Hf4CN3 (Pm-3m)
functional: PBEsol
electronic density of states near the Fermi level (within about 0.2 eV): 0.265 states/eV per atom
G_VRH: 187.2 GPa
Hill-averaged Young's modulus: 460.6 GPa
second-order elastic constant C11: 614.4 GPa
second-order elastic constant C12: 119.6 GPa
second-order elastic constant C44: 155.1 GPa

monoclinic Si5C3 (Pm, No. 6), +1% axial strain in the [100] direction
functional: AM05
electronic density of states near the Fermi level (within about 0.2 eV): 0.138 states/eV per atom

hexagonal ruthenium monoarsenide (RuAs) (P63/mmc, No. 194)
functional: r2SCAN
electronic density of states near the Fermi level (within about 0.2 eV): 0.664 states/eV per atom
average band velocity magnitude at EF: 4.791 10⁵ m/s
energy relative to the Pnma phase: 134.3 meV per atom

In2MnFeO6 (P-6m2), +3% biaxial strain in the (0001) plane, other dimensions held
functional: PBEsol
remark: doubtful
electronic density of states near the Fermi level (within about 0.2 eV): 0.141 states/eV per atom
spin polarization ratio near the Fermi energy: -10.67 %
E_strain: 24.45 meV per atom

orthorhombic PtIrGeSi (Pmn21, No. 31)
functional: r2SCAN+rVV10
electronic density of states near the Fermi level (within about 0.2 eV): 0.128 states/eV per atom

tetragonal TiNbSi4 (I4/mmm, No. 139), in the ScNbSi4 lattice
functional: revTPSS
electronic density of states near the Fermi level (within about 0.2 eV): 0.730 states/eV per atom

trigonal Cr2Si (P-3m1, No. 164), -2.4% (11-20) biaxial strain
functional: r2SCAN
remark: doubtful
electronic density of states near the Fermi level (within about 0.2 eV): 0.524 states/eV per atom
spin polarization ratio near the Fermi energy: -92.54 %
maximum site-projected spin moment: 2.445 Bohr magnetons

ScVAs2 (R-3m)
functional: PBEsol
electronic density of states near the Fermi level (within about 0.2 eV): 0.969 states/eV per atom
average band velocity magnitude at EF: 2.060 10⁵ m/s
spin polarization ratio near the Fermi energy: 72.23 %
maximum site-projected spin moment: 1.552 Bohr magnetons

Sn2CGe (P-4m2)
functional: PBEsol+SOC
electronic density of states near the Fermi level (within about 0.2 eV): 0.104 states/eV per atom

trigonal TiPtSSe3 (P3m1, No. 156)
functional: r2SCAN
electronic density of states near the Fermi level (within about 0.2 eV): 0.261 states/eV per atom

tetragonal CuSn3O4 (P4/mmm, No. 123)
functional: rev-vdW-DF2
electronic density of states near the Fermi level (within about 0.2 eV): 0.461 states/eV per atom
spin polarization ratio near the Fermi energy: -17.81 %
maximum site-projected spin moment: 0.224 Bohr magnetons

hexagonal tantalum monoarsenide (TaAs) (P-62m, No. 189)
functional: PBE
electronic density of states near the Fermi level (within about 0.2 eV): 0.384 states/eV per atom
G_VRH: 41.19 GPa
Hill-averaged Young's modulus: 112.3 GPa
second-order elastic constant C11: 171.3 GPa
second-order elastic constant C12: 128.1 GPa
second-order elastic constant C13: 99.60 GPa

trigonal ordered ReS0.5Se1.5 (P3m1, No. 156), in the W2SSe3 lattice
functional: LDA
electronic density of states near the Fermi level (within about 0.2 eV): 0.819 states/eV per atom

Ag7Cd (Cmmm), +2% biaxial strain in the (010) plane
functional: revPBE
electronic density of states near the Fermi level (within about 0.2 eV): 0.258 states/eV per atom

monoclinic GaAlAsSb (C2/m, No. 12)
functional: WC
electronic density of states near the Fermi level (within about 0.2 eV): 0.344 states/eV per atom
average band velocity magnitude at EF: 10.84 10⁵ m/s

VWN (Cm)
functional: rev-vdW-DF2
electronic density of states near the Fermi level (within about 0.2 eV): 0.749 states/eV per atom

tetragonal Pd3Ni3Mn2N2 (P4mm, No. 99), in the Pd3Ni3Zn2N2 lattice
functional: r2SCAN
electronic density of states near the Fermi level (within about 0.2 eV): 0.583 states/eV per atom
spin polarization ratio near the Fermi energy: -49.40 %
maximum site-projected spin moment: 4.346 Bohr magnetons

trigonal SnPtSe4 (P-3m1, No. 164), in the SnPtS4 lattice
functional: LDA
electronic density of states near the Fermi level (within about 0.2 eV): 0.228 states/eV per atom

tetragonal ordered Cu2Sb0.5As0.5 (P4mm, No. 99), -2% axial strain in the [100] direction
functional: PBEsol
electronic density of states near the Fermi level (within about 0.2 eV): 0.316 states/eV per atom
E_strain: 2.302 meV per atom
axial stress under uniaxial loading (tensile positive): -2.351 GPa

orthorhombic HfZrGa (Ima2, No. 46)
functional: PBE
electronic density of states near the Fermi level (within about 0.2 eV): 0.870 states/eV per atom

TiCrAlC (P-3m1)
functional: WC
electronic density of states near the Fermi level (within about 0.2 eV): 0.471 states/eV per atom

tetragonal platinum dialuminide (PtAl2) (I4/mmm, No. 139), in the CoAl2 lattice
functional: PBE+SOC
electronic density of states near the Fermi level (within about 0.2 eV): 0.352 states/eV per atom
average band velocity magnitude at EF: 6.160 10⁵ m/s

orthorhombic titanium(III) oxide chloride (TiOCl) (Pmmn, No. 59), -3% (001) biaxial strain
functional: LDA
electronic density of states near the Fermi level (within about 0.2 eV): 0.433 states/eV per atom
average in-plane stress (σxx + σyy)/2 (tensile > 0): -7.473 GPa

HfSnTe4, sheet
functional: PBEsol
electronic density of states near the Fermi level (within about 0.2 eV): 0.315 states/eV per atom

monoclinic PdPt3Te4 (Cm, No. 8)
functional: LDA
electronic density of states near the Fermi level (within about 0.2 eV): 0.515 states/eV per atom

monoclinic RuFe (Cm, No. 8), -1% (001) biaxial strain
functional: PBEsol
remark: doubtful
electronic density of states near the Fermi level (within about 0.2 eV): 1.405 states/eV per atom
E_strain: 4.302 meV per atom
average in-plane stress (σxx + σyy)/2 (tensile > 0): -5.911 GPa

L12 Ni3Ga
functional: r2SCAN
electronic density of states near the Fermi level (within about 0.2 eV): 0.597 states/eV per atom
average band velocity magnitude at EF: 3.074 10⁵ m/s
spin polarization ratio near the Fermi energy: -61.56 %
maximum site-projected spin moment: 0.349 Bohr magnetons

monoclinic Ni3PdSi4 (Pm, No. 6)
functional: PBEsol
electronic density of states near the Fermi level (within about 0.2 eV): 0.285 states/eV per atom

rhombohedral HfZrWMo3 (R3m, No. 160), -1.5% (0001) biaxial strain
functional: PBEsol
electronic density of states near the Fermi level (within about 0.2 eV): 0.502 states/eV per atom
E_strain: 7.965 meV per atom
average in-plane stress (σxx + σyy)/2 (tensile > 0): -4.969 GPa

monoclinic TiIrSi2 (P21/m, No. 11), +2% (001) biaxial strain
functional: PBEsol
electronic density of states near the Fermi level (within about 0.2 eV): 0.521 states/eV per atom
E_strain: 8.693 meV per atom
average in-plane stress (σxx + σyy)/2 (tensile > 0): 5.145 GPa

Pt4AgLiIn2 (P4/mmm)
functional: PBEsol
electronic density of states near the Fermi level (within about 0.2 eV): 0.265 states/eV per atom

WGeSi (I4mm)
functional: PBEsol
electronic density of states near the Fermi level (within about 0.2 eV): 0.159 states/eV per atom
average band velocity magnitude at EF: 4.942 10⁵ m/s